Computed values

When lithium actinium molybdenum oxide (LiAc2MoO6) (P21/c) is calculated with r2SCAN+U, the volume is 13.1 Å³ per atom.
When calcium nickel fluoride (CaNiF5) (P21/c) is calculated with r2SCAN+U, the computed band gap is 1.66 eV.
We ran r2SCAN on the 193Ir Mössbauer spectrum of intermetallic La3Mg3IrPd2 (P-62m) and found that its isomer shift against Ir metal (Ir) is 1.61 mm/s.
We ran r2SCAN+rVV10 on cesium aluminum sulfide (CsAlS3) (Cc) and found that its quadrupole coupling size (Al) is 3.35 MHz and its highest NQR line (Al) is 0.920 MHz.
When FrNi(SeO4)2 (P-1) is calculated with r2SCAN+U, the distance to the next valence band of its spin is 0.14 eV.
We ran HSE06 on Sr2Ti2As2OF2 (I4/mmm) and found that its computed least direct gap is 0.69 eV.
When Sr2CaPdPt6B2 (R-3m) is calculated with r2SCAN, the nearest neighbours (Pt–B) is 2.17 Å, the nearest neighbours (Pd–Pt) is 2.86 Å, the nearest neighbours (Ca–Pt) is 3.15 Å and the nearest neighbours (Sr–Pd) is 3.25 Å.
We ran r2SCAN on BaPd2Si (Pmmn) and found that its interband ε2 (0.5 eV) is 9.8, its interband ε2 (0.75 eV) is 27, its interband ε2 (1 eV) is 23, its interband ε2 (1.25 eV) is 19, its interband ε2 (1.5 eV) is 19 and its interband ε2 (2 eV) is 11.
We ran r2SCAN+rVV10 on RuHBrCl6 (C2) and found that its energy of formation is -0.57 eV per atom.
When strontium silver gold phosphide (Sr2AgAuP2) (P-6m2) is calculated with HSE06, the computed band gap is 0.00 eV.
When francium europium fluoride (FrEuF3) (Pm-3m) is calculated with HSE06, the computed band gap is 1.55 eV.
We ran r2SCAN on intermetallic Sc3Cu4Zn2 (C2/m) and found that its permittivity at 633 nm (ε1) is -11 and its permittivity at 633 nm (ε2) is 12.